* VWO<sub>4</sub> in I4<sub>1</sub>md: WC (remark: doubtful: it includes the strain energy of another functional's geometry) energy of mixing from VO2 and WO2 in the P42/mnm structure -40.61 meV/atom